| Formula | Symmetry | Case | Functional | Remark | Work function Φ [eV] |
|---|---|---|---|---|---|
| Fe2Ir | C2/m | (100) surface, 16.7 Å film | r2SCAN | - | 4.38 |
| Au₄Cu(101) slab | I4/mmm, tetragonal | d_slab = 8.5 Å | LDA | - | 5.30 |
| Nb₂Cu | - | (001)-oriented film, around 9 angstroms thick, outermost niobium swapped out for chromium | HSE06 | doubtful | 4.27 |
| Pd₃Cu₇(100) slab | C2/m, monoclinic | d_slab = 19.3 Å | BEEF-vdW | - | 4.63 |
| SrMg₂PtSi(100) slab | I4mm, tetragonal | d_slab = 4.4 Å | HSE06 | - | 2.46 |
| Ti8AlSb2 | C2/m | (110) surface, 11.8 Å film | PBEsol | - | 3.74 |
| Fe₂Al(001) slab | I4₁/amd, tetragonal | d_slab = 16.7 Å | GAM | - | 4.37 |
| Au₅Cu(100) slab | Cmmm, orthorhombic | d_slab = 9.8 Å | r2SCAN | - | 4.94 |